First-principles data

Formula	Space group	Case	Functional	Work function Φ [eV]
Cu1 Mg3 Y3 Zn2	P6̄2m	(101̄0) surface plane, 12.8 Å thick	PBEsol	3.2